Relaxed structures from a DFT study of interstitial Al at the C core of the basal 30° Shockley partial in SiC (P63mc)

They can include metastable forms and reference structures, such as a clean host or a free molecule. Learned potentials proposed many of the starting structures, and made any amorphous part.

The host after the guest has left (448 C and 448 Si atoms), relaxed in r2SCAN:
896
Lattice="19.1785 -20.1684 -0.681 18.2296 20.1684 0.7312 0 0 12.3107" pbc="T T T"
Si 20.83 -2.202 0.138
C 15.536 -0.381 0.082
C 17.265 -17.959 0.194
Si 20.823 -17.329 0.194
C 20.876 -15.439 0.248
C 20.907 -5.357 0.248
Si 19.118 -4.737 0.24
C 19.07 -2.842 0.169
C 24.436 -2.799 0.186
Si 15.556 -2.275 0.219
Si 26.212 -2.136 0.197
C 15.547 -15.437 0.29
Si 19.104 -14.809 0.262
C 19.135 -12.915 0.294
C 24.489 -12.916 0.308
Si 15.582 -12.295 0.331
Si 20.918 -12.289 0.292
Si 26.279 -12.298 0.348
C 15.595 -10.414 0.333
C 20.931 -10.399 0.304
Si 17.376 -9.787 0.31
Si 22.712 -9.76 0.322
C 17.381 -7.902 0.294
C 22.71 -7.86 0.317
Si 15.606 -7.298 0.316
Si 20.924 -7.247 0.288
C 15.608 -5.43 0.293
Si 24.478 -4.694 0.279
C 13.853 -3.03 0.339
C 13.802 -12.907 0.373
C 10.254 -10.393 0.443
C 26.283 -10.396 0.376
Si 12.036 -9.786 0.39
Si 28.067 -9.765 0.437
C 12.036 -7.91 0.379
Si 10.254 -7.304 0.44
Si 26.286 -7.208 0.387
C 26.284 -5.297 0.357
Si 13.832 -4.859 0.352
C 28.067 -7.854 0.468
C 10.249 -5.443 0.462
Si 8.479 -4.797 0.54
Si 29.898 -4.699 0.54
C 31.676 -5.353 0.593
C 8.472 -2.926 0.609
C 29.943 -2.802 0.603
Si 10.236 -2.355 0.574
C 3.218 -2.842 0.674
Si 4.992 -2.215 0.667
Si 31.756 -2.193 0.69
C 5.051 -0.319 0.745
C 31.88 -0.299 0.839
Si 3.308 0.318 0.772
Si 8.526 0.259 0.794
Si 35.419 0.319 0.842
Si 30.143 0.343 0.912
C 3.41 2.209 0.87
Si 7.007 2.815 0.932
C 10.16 -0.523 1.008
C 8.78 2.145 0.973
C 30.2 2.242 1.028
Si 33.735 2.843 0.964
C 7.062 4.707 0.982
Si 5.282 5.353 0.958
Si 28.477 2.972 1.144
Si 10.683 5.293 1.076
Si 32.013 5.372 1.075
C 10.683 7.208 1.097
Si 12.5 2.714 1.196
C 12.478 4.635 1.164
C 28.486 4.828 1.167
Si 26.706 5.422 1.243
C 26.704 7.299 1.238
Si 12.466 7.84 1.168
Si 28.483 7.903 1.182
C 12.462 9.744 1.194
Si 14.246 10.381 1.246
Si 24.926 10.404 1.239
C 24.933 12.287 1.241
Si 12.473 12.92 1.239
C 24.997 2.254 1.315
C 17.858 4.717 1.336
C 23.178 4.754 1.319
Si 16.065 5.331 1.288
Si 21.4 5.372 1.334
C 16.045 7.23 1.254
C 21.38 7.264 1.303
Si 17.821 7.868 1.287
Si 23.151 7.899 1.285
C 17.815 9.758 1.284
C 23.149 9.779 1.272
Si 19.595 10.396 1.291
C 14.253 12.284 1.274
C 19.605 12.291 1.305
Si 17.828 12.911 1.308
Si 23.161 12.912 1.282
C 17.856 14.802 1.343
C 23.178 14.795 1.316
Si 16.084 15.435 1.339
Si 21.412 15.433 1.347
C 12.983 -0.548 1.361
Si 25.077 0.354 1.438
C 14.342 2.136 1.362
C 19.706 2.212 1.418
Si 17.912 2.828 1.405
Si 23.222 2.866 1.369
C 16.134 17.331 1.403
Si 17.924 17.962 1.423
C 23.348 -0.296 1.527
Si 19.828 0.317 1.54
C 18.001 19.858 1.502
C 18.092 -0.331 1.586
Si 14.617 0.241 1.55
C 19.924 -17.959 1.721
Si 18.16 -17.33 1.741
C 21.74 -2.824 1.701
Si 18.18 -2.22 1.703
Si 23.508 -2.18 1.692
C 18.208 -15.441 1.796
Si 16.44 -14.808 1.829
Si 21.778 -14.808 1.797
C 21.81 -12.911 1.829
Si 18.248 -12.295 1.841
Si 23.598 -12.289 1.847
C 18.261 -10.41 1.849
Si 20.04 -9.772 1.842
C 20.039 -7.878 1.83
Si 18.259 -7.266 1.827
C 18.245 -5.379 1.795
C 23.588 -5.333 1.821
Si 16.464 -4.767 1.816
Si 21.79 -4.719 1.781
C 16.435 -2.874 1.766
C 27.21 -2.72 1.816
Si 12.945 -2.377 1.816
C 16.467 -12.917 1.863
Si 12.92 -12.28 1.925
C 12.927 -10.405 1.923
C 23.607 -10.393 1.866
Si 14.709 -9.792 1.881
Si 25.39 -9.755 1.906
C 14.714 -7.913 1.865
C 25.389 -7.844 1.915
Si 12.933 -7.318 1.912
Si 23.6 -7.228 1.86
C 12.938 -5.462 1.907
Si 27.194 -4.653 1.902
Si 9.364 -9.774 1.994
C 9.365 -7.897 1.993
Si 7.591 -7.276 2.048
Si 28.967 -7.224 2.025
C 28.978 -5.318 2.047
Si 11.166 -4.862 1.979
C 11.197 -3.029 1.987
C 7.594 -5.403 2.08
Si 5.832 -4.752 2.128
Si 29.054 -2.159 2.144
Si 32.584 -4.725 2.157
C 5.844 -2.865 2.189
C 32.634 -2.828 2.228
Si 7.603 -2.251 2.157
Si 2.353 -2.207 2.229
Si 34.433 -2.203 2.269
C 7.595 -0.357 2.261
C 2.425 -0.311 2.306
Si 0.667 0.318 2.323
Si 5.91 0.309 2.313
Si 27.636 0.551 2.349
C 34.52 -0.308 2.369
Si 32.762 0.327 2.405
C 6.084 2.196 2.44
Si 4.317 2.838 2.429
C 29.275 -0.293 2.457
C 32.842 2.217 2.499
Si 9.787 2.73 2.549
C 4.375 4.726 2.482
Si 7.992 5.314 2.537
Si 31.089 2.86 2.57
C 9.787 4.647 2.586
C 31.121 4.749 2.62
C 8.001 7.226 2.569
Si 9.787 7.85 2.629
C 11.639 2.115 2.738
C 27.618 2.37 2.708
Si 13.377 5.298 2.727
Si 29.366 5.418 2.7
C 13.364 7.209 2.716
C 29.372 7.295 2.713
C 9.784 9.755 2.662
Si 11.568 10.388 2.726
C 10.25 -0.513 2.76
Si 11.905 0.224 2.827
Si 25.849 2.919 2.826
C 15.178 4.693 2.823
C 25.823 4.793 2.8
Si 24.05 5.399 2.844
C 18.716 7.25 2.834
C 24.039 7.284 2.822
Si 15.145 7.851 2.781
Si 20.489 7.883 2.839
Si 25.814 7.906 2.783
C 15.14 9.747 2.79
C 20.484 9.77 2.829
C 25.813 9.781 2.771
Si 16.922 10.387 2.82
Si 22.262 10.405 2.816
C 11.57 12.297 2.761
C 16.932 12.285 2.841
C 22.271 12.295 2.825
Si 15.153 12.91 2.825
Si 20.498 12.915 2.847
C 22.355 2.231 2.927
Si 15.227 2.802 2.901
Si 20.573 2.847 2.945
C 20.522 4.735 2.884
Si 18.738 5.355 2.871
C 15.18 14.803 2.861
C 20.522 14.803 2.882
Si 18.753 15.435 2.894
C 26.056 -0.246 2.992
Si 22.455 0.336 3.049
C 17.033 2.195 2.953
C 18.799 17.329 2.953
C 20.715 -0.313 3.099
Si 17.176 0.301 3.098
Si 20.829 -2.201 3.223
C 15.437 -0.354 3.152
C 17.265 -17.959 3.271
Si 20.824 -17.331 3.273
C 20.877 -15.441 3.326
Si 19.105 -14.81 3.34
C 20.906 -5.356 3.329
Si 19.118 -4.735 3.322
C 19.07 -2.841 3.256
C 24.453 -2.785 3.265
Si 15.524 -2.245 3.287
Si 26.24 -2.116 3.282
C 15.547 -15.437 3.367
C 19.136 -12.916 3.374
C 24.494 -12.921 3.385
Si 15.582 -12.293 3.412
Si 20.919 -12.289 3.371
Si 26.283 -12.302 3.423
C 15.593 -10.411 3.417
C 20.931 -10.399 3.383
Si 17.371 -9.78 3.389
Si 22.712 -9.761 3.399
C 17.371 -7.89 3.373
C 22.709 -7.861 3.395
Si 15.592 -7.278 3.393
Si 20.924 -7.246 3.367
C 15.582 -5.398 3.372
C 26.286 -5.297 3.433
Si 13.804 -4.792 3.42
Si 24.483 -4.688 3.357
C 13.785 -2.911 3.384
Si 10.27 -2.308 3.433
C 13.803 -12.906 3.452
C 10.254 -10.39 3.523
C 26.284 -10.399 3.451
Si 12.035 -9.781 3.473
Si 28.068 -9.765 3.513
C 12.033 -7.904 3.463
C 28.067 -7.854 3.545
Si 10.257 -7.286 3.525
Si 26.287 -7.208 3.463
C 10.258 -5.414 3.539
Si 8.49 -4.776 3.604
Si 29.897 -4.701 3.623
C 8.503 -2.895 3.644
C 31.675 -5.354 3.671
C 29.938 -2.804 3.693
Si 8.676 0.257 3.675
C 3.223 -2.842 3.758
Si 5 -2.216 3.751
Si 31.75 -2.189 3.775
C 5.059 -0.321 3.846
C 31.86 -0.295 3.935
Si 3.315 0.316 3.865
Si 35.422 0.319 3.919
C 3.412 2.207 3.949
Si 30.102 0.352 4.008
C 8.845 2.125 4.028
Si 7.04 2.795 3.996
Si 33.735 2.844 4.042
Si 5.292 5.344 4.032
C 30.202 2.24 4.112
C 7.08 4.692 4.055
Si 28.472 2.929 4.232
C 28.482 4.804 4.25
Si 10.688 5.297 4.155
Si 32.014 5.372 4.153
C 10.682 7.212 4.174
Si 12.466 7.844 4.245
Si 12.529 2.775 4.303
C 12.487 4.673 4.258
Si 26.708 5.417 4.322
C 16.044 7.234 4.333
C 26.705 7.297 4.316
Si 28.483 7.907 4.261
C 12.462 9.747 4.271
C 23.149 9.78 4.35
Si 14.246 10.382 4.323
Si 24.926 10.405 4.32
C 24.933 12.288 4.326
Si 12.473 12.919 4.316
C 14.345 2.181 4.449
C 24.995 2.263 4.391
Si 23.22 2.867 4.446
C 17.855 4.718 4.415
C 23.177 4.755 4.398
Si 16.064 5.336 4.369
Si 21.398 5.372 4.413
C 21.379 7.265 4.381
Si 17.821 7.869 4.365
Si 23.15 7.899 4.362
C 17.815 9.759 4.362
Si 19.595 10.397 4.369
C 14.254 12.285 4.352
C 19.605 12.291 4.383
Si 17.829 12.912 4.386
Si 23.162 12.913 4.364
C 17.856 14.802 4.422
C 23.18 14.797 4.4
Si 16.084 15.435 4.417
Si 21.415 15.433 4.428
C 12.73 -0.368 4.547
Si 25.115 0.371 4.5
C 19.699 2.213 4.498
Si 17.907 2.83 4.487
C 16.136 17.331 4.48
Si 17.926 17.962 4.502
C 23.366 -0.288 4.592
Si 14.485 0.292 4.624
Si 19.807 0.318 4.617
C 18.003 19.858 4.581
C 18.06 -0.326 4.662
C 19.925 -17.96 4.799
Si 18.161 -17.331 4.819
C 16.404 -2.853 4.838
C 21.741 -2.82 4.78
Si 18.159 -2.214 4.78
Si 23.511 -2.172 4.767
C 18.209 -15.442 4.874
Si 16.441 -14.808 4.907
Si 21.782 -14.812 4.872
C 16.467 -12.916 4.941
C 21.812 -12.914 4.905
Si 18.248 -12.292 4.918
Si 23.599 -12.288 4.922
C 18.259 -10.405 4.926
C 23.607 -10.392 4.942
Si 20.038 -9.769 4.92
C 14.697 -7.885 4.942
C 20.034 -7.874 4.908
Si 18.252 -7.257 4.905
Si 23.6 -7.228 4.936
C 18.233 -5.369 4.873
C 23.588 -5.333 4.896
Si 16.45 -4.746 4.893
Si 21.79 -4.716 4.859
C 27.201 -2.73 4.897
Si 12.858 -2.241 4.872
Si 12.921 -12.275 5.003
C 12.927 -10.398 5.002
Si 14.702 -9.775 4.958
Si 25.391 -9.754 4.982
C 25.389 -7.843 4.992
Si 12.916 -7.268 4.986
C 12.902 -5.383 4.977
Si 27.192 -4.656 4.98
Si 9.365 -9.765 5.073
C 9.368 -7.884 5.073
Si 7.596 -7.26 5.126
Si 28.966 -7.225 5.103
C 28.976 -5.322 5.126
Si 11.128 -4.738 5.053
C 11.092 -2.811 5.058
C 7.612 -5.38 5.158
Si 5.849 -4.739 5.205
Si 32.586 -4.726 5.234
Si 7.678 -2.234 5.223
Si 29.025 -2.148 5.223
C 5.891 -2.846 5.263
C 32.639 -2.83 5.304
Si 2.357 -2.206 5.309
Si 34.436 -2.204 5.346
C 7.813 -0.344 5.283
C 2.428 -0.311 5.39
C 34.528 -0.309 5.444
Si 0.669 0.318 5.404
Si 6.025 0.299 5.36
C 29.163 -0.263 5.518
Si 32.774 0.329 5.474
C 6.112 2.188 5.505
Si 4.333 2.827 5.499
C 32.845 2.219 5.576
Si 9.775 2.744 5.635
Si 31.093 2.862 5.644
C 4.383 4.72 5.556
Si 7.988 5.321 5.615
C 7.999 7.231 5.647
C 9.78 4.659 5.663
C 31.122 4.751 5.697
Si 9.785 7.855 5.705
C 9.783 9.759 5.74
C 11.618 2.159 5.822
C 27.589 2.374 5.78
Si 13.38 5.323 5.814
Si 29.368 5.422 5.769
C 13.365 7.225 5.798
C 29.374 7.298 5.788
C 25.816 9.785 5.849
Si 11.568 10.389 5.804
C 11.57 12.297 5.839
Si 25.835 2.931 5.901
C 15.175 4.705 5.909
C 25.818 4.801 5.88
Si 24.047 5.403 5.921
C 18.715 7.25 5.913
C 24.039 7.288 5.9
Si 15.147 7.856 5.861
Si 20.489 7.883 5.917
Si 25.815 7.909 5.861
C 15.141 9.751 5.869
C 20.484 9.77 5.907
Si 16.923 10.388 5.898
Si 22.262 10.406 5.894
C 16.932 12.286 5.918
C 22.271 12.296 5.904
Si 15.154 12.91 5.903
Si 20.498 12.916 5.925
C 15.181 14.803 5.939
C 25.951 -0.284 6.048
C 17.023 2.201 6.037
C 22.354 2.23 6.006
Si 15.222 2.816 5.994
Si 20.569 2.845 6.024
C 20.52 4.734 5.963
Si 18.735 5.354 5.951
C 20.523 14.804 5.961
Si 18.754 15.435 5.972
C 18.802 17.33 6.032
Si 11.845 0.283 6.072
Si 22.456 0.336 6.118
Si 27.592 0.556 6.143
C 15.379 -0.33 6.219
C 20.703 -0.312 6.174
Si 17.132 0.306 6.17
C 17.265 -17.959 6.35
Si 20.831 -17.334 6.348
C 19.054 -2.835 6.333
C 24.438 -2.799 6.343
Si 20.82 -2.2 6.299
C 15.547 -15.437 6.445
C 20.881 -15.442 6.402
Si 19.107 -14.811 6.416
Si 20.92 -12.288 6.447
C 17.362 -7.881 6.449
Si 20.92 -7.243 6.444
C 15.564 -5.375 6.447
C 20.901 -5.353 6.405
Si 19.109 -4.73 6.399
Si 24.478 -4.694 6.435
C 13.738 -2.858 6.444
Si 15.487 -2.219 6.36
Si 26.213 -2.136 6.353
C 13.803 -12.905 6.529
C 19.137 -12.915 6.45
C 24.489 -12.914 6.462
Si 15.581 -12.289 6.488
Si 26.278 -12.296 6.499
C 15.591 -10.403 6.491
C 20.93 -10.397 6.46
C 26.283 -10.394 6.528
Si 12.036 -9.766 6.548
Si 17.368 -9.773 6.465
Si 22.712 -9.759 6.476
C 12.036 -7.879 6.539
C 22.707 -7.858 6.472
Si 15.583 -7.26 6.471
Si 26.286 -7.208 6.542
C 26.285 -5.297 6.512
Si 13.785 -4.746 6.492
C 10.257 -10.384 6.599
Si 28.068 -9.764 6.591
C 28.067 -7.853 6.623
Si 10.262 -7.257 6.596
C 10.267 -5.371 6.615
C 31.675 -5.353 6.748
Si 8.499 -4.745 6.693
Si 29.898 -4.699 6.695
Si 10.271 -2.215 6.706
C 8.515 -2.857 6.756
C 3.241 -2.837 6.832
C 29.942 -2.802 6.758
Si 5.029 -2.211 6.824
Si 31.755 -2.193 6.845
C 5.125 -0.316 6.901
C 10.328 -0.339 6.946
Si 3.35 0.315 6.929
Si 8.637 0.307 6.894
C 31.879 -0.299 6.994
Si 35.419 0.319 6.998
C 3.425 2.205 7.022
Si 30.142 0.344 7.068
C 8.788 2.184 7.11
Si 7.015 2.825 7.073
Si 33.735 2.843 7.12
C 7.063 4.715 7.133
Si 5.283 5.354 7.109
C 30.199 2.242 7.184
Si 10.677 5.313 7.234
Si 32.013 5.373 7.231
Si 28.478 2.973 7.3
C 12.479 4.698 7.338
C 28.487 4.829 7.323
C 10.678 7.222 7.251
Si 12.465 7.849 7.328
Si 28.486 7.909 7.338
Si 12.496 2.812 7.379
Si 26.707 5.424 7.399
C 16.043 7.235 7.415
C 26.706 7.302 7.393
Si 17.821 7.869 7.445
Si 23.152 7.901 7.44
C 12.462 9.75 7.351
C 17.815 9.76 7.44
C 23.15 9.782 7.428
Si 14.246 10.384 7.402
Si 19.594 10.397 7.447
Si 24.928 10.41 7.396
C 14.254 12.286 7.43
C 24.935 12.296 7.4
Si 12.473 12.92 7.394
Si 23.164 12.919 7.44
C 14.318 2.196 7.538
C 24.996 2.254 7.47
Si 23.22 2.866 7.524
C 17.852 4.718 7.497
C 23.178 4.755 7.475
Si 16.06 5.335 7.455
Si 21.399 5.373 7.49
C 21.381 7.266 7.458
C 19.604 12.292 7.461
Si 17.828 12.912 7.464
C 17.856 14.803 7.499
C 23.188 14.805 7.475
Si 16.084 15.435 7.495
Si 21.421 15.437 7.504
Si 25.076 0.354 7.592
C 19.691 2.212 7.578
Si 17.898 2.827 7.571
C 16.135 17.331 7.559
Si 17.925 17.963 7.58
C 12.792 -0.357 7.715
C 18.02 -0.323 7.743
C 23.347 -0.297 7.68
Si 19.786 0.317 7.694
C 18.001 19.858 7.66
Si 23.507 -2.181 7.846
Si 14.482 0.307 7.757
C 19.929 -17.96 7.874
Si 18.163 -17.331 7.895
C 18.222 -5.365 7.949
Si 21.788 -4.718 7.935
C 16.373 -2.84 7.917
C 21.738 -2.824 7.855
Si 18.138 -2.212 7.857
C 18.21 -15.442 7.95
Si 16.442 -14.807 7.983
Si 21.779 -14.809 7.95
C 16.467 -12.915 8.016
C 21.81 -12.912 7.983
Si 18.248 -12.291 7.994
Si 23.596 -12.285 8
C 18.258 -10.402 8.001
C 23.606 -10.39 8.02
Si 14.703 -9.772 8.035
Si 20.037 -9.767 7.996
C 14.699 -7.883 8.02
C 20.03 -7.871 7.984
Si 18.246 -7.253 7.982
Si 23.599 -7.227 8.015
C 23.587 -5.333 7.976
Si 16.435 -4.736 7.971
C 27.211 -2.72 7.972
Si 12.862 -2.22 7.998
Si 12.921 -12.274 8.078
C 12.927 -10.396 8.075
Si 9.367 -9.76 8.145
Si 25.39 -9.752 8.06
C 9.37 -7.876 8.141
C 25.389 -7.843 8.07
Si 12.925 -7.259 8.066
C 12.918 -5.372 8.063
Si 27.195 -4.653 8.057
Si 7.598 -7.255 8.201
Si 28.967 -7.223 8.181
C 7.614 -5.372 8.235
C 28.978 -5.318 8.203
Si 11.144 -4.756 8.156
C 11.132 -2.878 8.209
Si 5.85 -4.735 8.286
Si 32.583 -4.725 8.312
Si 7.667 -2.217 8.329
Si 29.054 -2.16 8.299
C 5.889 -2.844 8.351
C 32.634 -2.828 8.383
Si 2.363 -2.205 8.382
Si 34.432 -2.203 8.424
C 7.761 -0.324 8.44
C 2.442 -0.31 8.453
C 34.518 -0.308 8.524
Si 0.677 0.318 8.474
Si 6.004 0.31 8.472
Si 27.637 0.551 8.504
C 29.275 -0.294 8.612
Si 11.277 0.287 8.581
Si 32.761 0.327 8.56
C 6.098 2.201 8.588
Si 4.326 2.834 8.579
C 4.377 4.726 8.635
C 32.841 2.217 8.654
Si 9.709 2.804 8.702
Si 31.089 2.86 8.725
C 9.752 4.695 8.743
Si 7.968 5.341 8.694
C 7.99 7.244 8.726
C 11.5 2.158 8.821
C 31.121 4.749 8.775
Si 9.781 7.857 8.785
C 9.782 9.76 8.819
C 27.618 2.37 8.862
Si 13.371 5.314 8.899
Si 29.367 5.42 8.854
C 13.363 7.22 8.881
C 29.374 7.297 8.867
Si 15.145 7.855 8.941
Si 25.816 7.91 8.938
C 15.14 9.751 8.947
C 25.817 9.787 8.925
Si 11.567 10.391 8.883
C 11.57 12.298 8.917
Si 25.85 2.92 8.98
C 15.168 4.696 8.996
C 20.522 4.735 9.038
C 25.824 4.794 8.955
Si 18.738 5.356 9.027
Si 24.051 5.4 8.998
C 18.717 7.251 8.99
C 24.042 7.286 8.977
Si 20.49 7.884 8.994
C 20.485 9.771 8.984
Si 16.922 10.388 8.976
Si 22.262 10.407 8.97
C 16.932 12.286 8.996
C 22.271 12.297 8.978
Si 15.153 12.911 8.981
Si 20.498 12.917 9.001
C 15.18 14.804 9.016
C 20.524 14.805 9.035
Si 18.755 15.436 9.048
C 26.057 -0.246 9.145
C 17.009 2.197 9.123
C 22.353 2.23 9.081
Si 15.198 2.8 9.085
Si 20.572 2.846 9.099
C 18.805 17.331 9.107
C 20.706 -0.315 9.239
Si 22.449 0.335 9.196
Si 17.113 0.304 9.28
C 17.266 -17.959 9.425
Si 20.827 -17.331 9.427
C 19.06 -2.841 9.398
C 24.454 -2.786 9.418
Si 20.822 -2.202 9.369
Si 26.24 -2.116 9.436
C 15.332 -0.338 9.368
C 15.548 -15.437 9.521
C 20.878 -15.44 9.48
Si 19.105 -14.81 9.494
C 19.136 -12.915 9.526
C 24.486 -12.913 9.541
Si 20.919 -12.288 9.524
C 20.93 -10.397 9.536
Si 17.368 -9.774 9.542
C 17.362 -7.88 9.527
C 22.708 -7.86 9.549
Si 15.58 -7.26 9.55
Si 20.921 -7.245 9.52
C 15.558 -5.37 9.529
C 20.902 -5.355 9.481
Si 19.112 -4.734 9.472
Si 24.484 -4.688 9.511
Si 15.484 -2.219 9.467
C 13.803 -12.906 9.605
Si 15.582 -12.291 9.563
Si 26.275 -12.291 9.58
C 15.592 -10.408 9.565
C 26.282 -10.392 9.607
Si 12.036 -9.775 9.621
Si 22.711 -9.759 9.554
C 12.035 -7.893 9.609
Si 26.287 -7.208 9.619
C 26.286 -5.297 9.588
Si 13.776 -4.734 9.596
C 13.716 -2.801 9.598
C 10.255 -10.386 9.673
Si 28.067 -9.764 9.67
C 28.067 -7.853 9.701
Si 10.259 -7.275 9.674
C 10.264 -5.399 9.699
C 31.675 -5.353 9.827
Si 8.502 -4.755 9.775
Si 29.896 -4.701 9.778
C 8.527 -2.863 9.847
C 29.938 -2.804 9.849
Si 10.303 -2.253 9.826
C 3.23 -2.839 9.909
Si 5.011 -2.21 9.903
Si 31.75 -2.189 9.93
C 5.084 -0.315 9.985
Si 3.328 0.318 10.009
Si 8.658 0.292 10.027
C 10.423 -0.365 10.12
C 31.86 -0.295 10.091
Si 35.422 0.319 10.071
C 3.417 2.208 10.101
Si 30.102 0.351 10.163
C 8.78 2.179 10.197
Si 7.004 2.822 10.157
Si 33.736 2.844 10.196
C 7.058 4.715 10.213
Si 5.279 5.356 10.189
C 30.202 2.24 10.267
Si 10.668 5.306 10.313
Si 32.014 5.373 10.307
C 10.678 7.217 10.331
Si 12.435 2.72 10.435
Si 28.472 2.929 10.386
C 12.458 4.641 10.402
C 28.482 4.804 10.404
Si 12.463 7.847 10.406
Si 28.484 7.909 10.414
C 12.461 9.748 10.429
C 24.996 2.263 10.544
Si 16.066 5.335 10.527
Si 26.709 5.418 10.476
C 16.046 7.233 10.49
C 21.381 7.265 10.535
C 26.706 7.298 10.47
Si 17.822 7.869 10.521
Si 23.151 7.9 10.517
C 17.815 9.76 10.517
C 23.15 9.781 10.504
Si 14.245 10.383 10.48
Si 19.595 10.397 10.524
Si 24.927 10.408 10.471
C 14.253 12.285 10.508
C 19.605 12.292 10.537
C 24.934 12.292 10.472
Si 12.473 12.92 10.473
Si 17.828 12.912 10.541
Si 23.163 12.917 10.515
C 23.183 14.802 10.55
C 14.27 2.137 10.625
Si 17.909 2.83 10.642
Si 23.222 2.867 10.598
C 17.858 4.719 10.57
C 23.178 4.755 10.551
Si 21.4 5.373 10.566
C 17.856 14.802 10.575
Si 16.084 15.435 10.571
Si 21.417 15.436 10.581
C 16.136 17.331 10.634
C 23.366 -0.288 10.74
Si 25.115 0.371 10.652
C 19.702 2.212 10.651
Si 17.926 17.963 10.654
C 18.004 19.858 10.73
C 18.079 -0.333 10.798
Si 19.817 0.317 10.759
C 21.741 -2.821 10.927
Si 18.167 -2.221 10.926
Si 23.511 -2.173 10.917
C 19.924 -17.959 10.953
Si 18.16 -17.33 10.973
C 18.208 -15.441 11.028
Si 21.777 -14.808 11.029
C 18.239 -5.376 11.025
C 23.588 -5.333 11.05
Si 16.458 -4.76 11.045
Si 21.79 -4.717 11.011
C 16.419 -2.87 10.982
Si 14.448 0.256 10.982
Si 16.44 -14.808 11.061
C 16.467 -12.917 11.093
C 21.809 -12.911 11.061
Si 18.248 -12.294 11.071
Si 23.595 -12.286 11.079
C 18.26 -10.408 11.076
C 23.606 -10.39 11.099
Si 14.706 -9.784 11.111
Si 20.039 -9.771 11.074
Si 25.39 -9.753 11.139
C 14.705 -7.9 11.097
C 20.037 -7.876 11.061
C 25.389 -7.842 11.148
Si 12.925 -7.295 11.138
Si 18.255 -7.263 11.059
Si 23.6 -7.228 11.091
C 12.918 -5.424 11.139
Si 27.192 -4.656 11.135
C 27.201 -2.73 11.052
Si 12.921 -12.278 11.155
C 12.928 -10.402 11.151
Si 9.364 -9.772 11.222
C 9.365 -7.896 11.216
Si 11.144 -4.811 11.242
Si 7.594 -7.269 11.274
Si 28.966 -7.225 11.259
C 7.603 -5.392 11.305
C 28.976 -5.322 11.281
C 11.133 -2.938 11.318
Si 12.883 -2.311 11.272
Si 5.841 -4.744 11.361
Si 32.586 -4.726 11.389
C 5.87 -2.851 11.425
Si 7.646 -2.241 11.406
Si 29.025 -2.148 11.378
C 32.64 -2.83 11.459
Si 2.352 -2.206 11.458
Si 34.437 -2.203 11.5
C 2.421 -0.31 11.53
C 7.714 -0.343 11.508
Si 5.968 0.307 11.543
C 34.529 -0.308 11.598
Si 0.665 0.319 11.552
Si 32.774 0.329 11.628
C 29.162 -0.263 11.673
C 6.09 2.196 11.671
C 32.846 2.219 11.731
Si 4.319 2.835 11.66
C 4.375 4.726 11.715
Si 11.227 0.239 11.846
Si 9.699 2.79 11.791
Si 31.093 2.862 11.798
C 9.75 4.684 11.825
Si 7.969 5.337 11.773
C 7.991 7.241 11.803
C 12.872 -0.51 11.931
C 11.474 2.121 11.934
C 27.589 2.374 11.935
C 31.122 4.75 11.851
Si 29.367 5.421 11.923
C 29.373 7.297 11.941
Si 9.783 7.853 11.864
C 9.782 9.757 11.897
C 25.818 4.8 12.034
Si 13.371 5.289 11.959
C 13.362 7.204 11.951
Si 15.144 7.85 12.015
Si 25.814 7.907 12.015
C 15.139 9.747 12.024
C 25.814 9.782 12.002
Si 11.567 10.389 11.961
Si 22.262 10.405 12.048
C 11.57 12.297 11.995
Si 15.215 2.794 12.14
Si 25.835 2.93 12.055
C 15.175 4.687 12.057
C 20.524 4.734 12.116
Si 18.74 5.355 12.103
Si 24.047 5.402 12.076
C 18.717 7.25 12.067
C 24.038 7.286 12.054
Si 20.49 7.883 12.072
C 20.485 9.77 12.061
Si 16.922 10.386 12.053
C 16.932 12.285 12.073
C 22.271 12.295 12.055
Si 15.153 12.91 12.058
Si 20.497 12.916 12.078
C 15.182 14.803 12.094
C 20.521 14.803 12.112
Si 18.752 15.435 12.125
C 25.949 -0.283 12.202
C 17.033 2.191 12.185
C 22.36 2.23 12.158
Si 20.577 2.845 12.176
C 18.798 17.33 12.184
C 20.719 -0.313 12.32
Si 17.221 0.296 12.326
Si 22.464 0.336 12.268
Si 27.591 0.555 12.298
